Simulation summary

Compound  Symmetry  Case  Method  Remark  Result  expt.
TiCoPtAl intermetallic  Pmma, #51  -  SevenNet-0 (machine-learned potential)  -  G<sub>VRH</sub> 50.20 GPa; isotropic Young's modulus in the Voigt–Reuss–Hill (VRH) scheme 137.1 GPa; Poisson's ratio ν<sub>H</sub> in the Hill approximation 0.365; polycrystalline P-wave velocity 4.938 km s⁻¹; transverse sound velocity v<sub>t</sub> of the polycrystalline aggregate 2.275 km s⁻¹; Debye temperature derived from elastic moduli 316.0 K  -
rock-salt CdTe  Fm-3m  +1.5% biaxial strain in the (110) plane  r2SCAN meta-GGA  -  near-Fermi-level density of states (DOS, window half-width ≈ 0.2 eV) 0.411 states/eV per atom; ⟨v<sub>F</sub>⟩ 4.983 10⁵ m/s; E<sub>strained</sub> − E<sub>unstrained</sub> 2.725 meV atom⁻¹; avg. in-plane stress (+ = tension) 1.192 GPa  -
Al<sub>2</sub>In<sub>2</sub>SeS<sub>3</sub>  C2/m, #12  C2/m site ordering, fraction of unlike pairs = 60%  MACE-MPA-0 (machine-learned potential)  -  G<sub>VRH</sub> 9.31 GPa; isotropic Young's modulus in the Voigt–Reuss–Hill (VRH) scheme 23.84 GPa; maximum zone-centre vibrational frequency of the computational cell 461.3 1/cm; total energy minus that of the Cm configuration in which 40% of pairs are unlike 0.940 meV atom⁻¹; Poisson's ratio ν<sub>H</sub> in the Hill approximation 0.280; polycrystalline P-wave velocity 3.001 km s⁻¹  -
KMg4PAs2  P4/mmm  at 3 GPa  HSE06 hybrid DFT  -  cell parameter a 4.301 angstrom; lattice constant c 9.827 angstrom; volumetric mass density 2.897 g/cc; average distance from each atom to its closest neighbor 2.708 angstrom; shortest Mg–neighbor distance in the first coordination shell 2.564 angstrom; first-shell Mg bond distance (max.) 2.682 angstrom  -
TiNaPO<sub>5</sub>  C2/c, #15  -  DFT (PBEsol)  doubtful  effective mass of electrons 1.65 m₀  -
ScPd<sub>6</sub>Pb<sub>2</sub> intermetallic  P-62m, #189  -  r2SCAN+rVV10  -  near-Fermi-level density of states (DOS, window half-width ≈ 0.2 eV) 0.270 states/eV per atom  -
Nb3Ni4  I4/mmm  -  MACE-MPA-0 (machine-learned potential)  -  stiffness matrix element C44 81.69 GPa; Poisson's ratio ν<sub>H</sub> in the Hill approximation 0.341  -
La<sub>3</sub>CuN<sub>3</sub> (lanthanum copper nitride)  P4/mmm, #123  -  HSE06 hybrid DFT  -  stiffness matrix element C33 269.2 GPa; stiffness matrix element C44 51.82 GPa; Poisson's ratio ν<sub>H</sub> in the Hill approximation 0.269; polycrystalline P-wave velocity 5.467 km s⁻¹; transverse sound velocity v<sub>t</sub> of the polycrystalline aggregate 3.073 km s⁻¹; Debye temperature derived from elastic moduli 391.1 K  -
C<sub>8</sub>H<sub>6</sub>Se<sub>2</sub>  P2<sub>1</sub>/c, #14  at 3 GPa  HSE06+D3(BJ)  -  computed lowest direct bandgap 3.176 eV  -
Mn<sub>4</sub>CdMgS<sub>2</sub>Se<sub>4</sub>  P1, #1  -  r2SCAN meta-GGA  not the ground state  directional harmonic mean hole mass ⟨1/m<sub>h</sub>*⟩⁻¹ 0.371 m₀; largest local spin magnetic moment μ<sub>spin</sub> 4.468 Bohr magnetons  -
HgZn<sub>3</sub>SSe<sub>3</sub>  Pm, #6  -  r2SCAN meta-GGA  -  heat of formation -0.7 eV atom⁻¹  -
barium zincate  P3<sub>1</sub>21, #152  -2.4% (10-10) biaxial strain  r2SCAN meta-GGA  -  directional harmonic mean hole mass ⟨1/m<sub>h</sub>*⟩⁻¹ 2.323 m₀; E<sub>strained</sub> − E<sub>unstrained</sub> 8.203 meV atom⁻¹; avg. in-plane stress (+ = tension) -3.132 GPa  -
PtSnS<sub>2</sub>Te<sub>2</sub>  P2/m, #10  +2.4% (001) biaxial strain  DFT-LDA  -  near-Fermi-level density of states (DOS, window half-width ≈ 0.2 eV) 0.256 states/eV per atom; E<sub>strained</sub> − E<sub>unstrained</sub> 6.488 meV atom⁻¹; avg. in-plane stress (+ = tension) 1.941 GPa  -
ZrTiPt<sub>2</sub>Si<sub>2</sub> (zirconium titanium platinum silicide)  P-4m2, #115  -  rSCAN  -  directional harmonic mean hole mass ⟨1/m<sub>h</sub>*⟩⁻¹ 0.579 m₀  -
GaAlPSb  Pmc21  -  r2SCAN meta-GGA  -  transverse sound velocity v<sub>t</sub> of the polycrystalline aggregate 3.115 km s⁻¹; Debye temperature derived from elastic moduli 354.5 K  -
CsCl-type strontium oxide  -  -  HSE06 hybrid DFT  -  effective mass of electrons 0.50 m₀  SrO (Fm-3m): electron mass = 0.77 m_e (polaron, Hall mobility)
Ni<sub>5</sub>In<sub>2</sub> intermetallic  Cccm, #66  +3% (001) biaxial strain  HSE12s  -  near-Fermi-level density of states (DOS, window half-width ≈ 0.4 eV) 0.481 states/eV per atom; E<sub>strained</sub> − E<sub>unstrained</sub> 17.08 meV atom⁻¹; avg. in-plane stress (+ = tension) 6.539 GPa  -
Hf<sub>2</sub>RuPdP<sub>2</sub> (hafnium ruthenium palladium phosphide)  P-4m2, #115  -  PBEsol+DMFT  -  largest lasting magnetic moment of any d shell in the paramagnetic regime 0.000 Bohr magnetons; largest unscreened (instantaneous) d-shell local moment 1.437 Bohr magnetons  -
Be2Zn5S7  R3m  +3% biaxial strain in the (0001) plane, other dimensions held  HSE06 hybrid DFT  -  computed band-gap energy 3.5 eV  -
Mo<sub>8</sub>Ir intermetallic  I4/mmm, #139  -  PET-OMat-S (machine-learned potential)  -  heat of formation 0.1 eV atom⁻¹  -
FeRh2Zn  P4/mmm  -  SCAN+rVV10  doubtful: it includes the strain energy of another functional's geometry  heat of formation -0.4 eV atom⁻¹  -
Fe<sub>2</sub>CoAlC (iron cobalt aluminum carbide)  P4/mmm, #123  -  r2SCAN meta-GGA  doubtful  G<sub>VRH</sub> 79.66 GPa; isotropic Young's modulus in the Voigt–Reuss–Hill (VRH) scheme 209.5 GPa; stiffness matrix element C11 364.5 GPa; stiffness matrix element C12 84.14 GPa; stiffness matrix element C13 104.7 GPa; stiffness matrix element C33 385.8 GPa  -
Cs<sub>2</sub>InSb (cesium indium antimonide)  P2<sub>1</sub>/m, #11  ε_[010] = -1%, uniaxial  HSE06 hybrid DFT  -  cell parameter a 7.909 angstrom; lattice parameter b 4.618 angstrom; lattice constant c 11.43 angstrom; volumetric mass density 4.194 g/cc; average distance from each atom to its closest neighbor 3.416 angstrom; shortest In–neighbor distance in the first coordination shell 2.917 angstrom  -
NiPd<sub>4</sub>In intermetallic  Cmmm, #65  at 3 GPa  r2SCAN+rVV10  -  near-Fermi-level density of states (DOS, window half-width ≈ 0.2 eV) 0.660 states/eV per atom; electron spin polarization in an energy window around E<sub>F</sub> -46.43 %; largest local spin magnetic moment μ<sub>spin</sub> 0.838 Bohr magnetons  -